DFT results

Crystal; Space group; Theory; E_form [eV/atom]
Y2Cu2Sn; Cmmm, #65; r2SCAN; -0.51
ZrFeCo; Imma, #74; r2SCAN; -0.21